Within HSE06, cobalt incorporated on the aluminum sublattice in wurtzite aluminium nitride (space group P6₃mc) (charge +1, spin 5/2, about C3v symmetry, nucleus: N with 4 Al at 1.89 Å, 4.74 Å from the atom with the most spin, mean of 9 alike) is found to have an isotropic ¹⁴N hfcc of 0.28 MHz, a dipolar hyperfine coupling T of ¹⁴N (A∥ = A_iso + 2T) of 0.20 MHz, a ¹⁴N NQCC of 0.13 MHz, a nuclear quadrupole coupling asymmetry η of 0.24, a Voronoi spin population of the atom of 0.013 electrons and a s contribution to the site's PAW-sphere spin magnetisation of 0.001 electrons.